DFT results

Task: estimate the HSE result for a substitutional Mg impurity at the Si site in alpha-quartz SiO2 (P3221) (total magnetic moment 1 μB for q = +1 and 0 μB for q = 0) (remark: it has rearranged away from the named sites; the same atoms are lower as another defect).
Answer: (+/0) level relative to the valence band maximum 1.18 eV and (+/0) level's depth below the conduction band minimum 6.64 eV

Q: What does HISS give for a vacancy–vacancy defect pair (V_C–V_Si) in 4H-SiC (hk pair with h on the C sublattice and k on the Si sublattice, net magnetic moment 0 μB when the charge is -2 and 1 μB when it is -3) (remark: this method missed its lab check)?
A: The (2−/3−) level relative to the valence band maximum is 3.39 eV and the (2−/3−) level's depth below the conduction band minimum is 0.30 eV.